First-principles data

La2Ge2Se in R-3m by r2SCAN meta-GGA -> lowest optical phonon at the zone centre (negative if imaginary) 87.37 cm⁻¹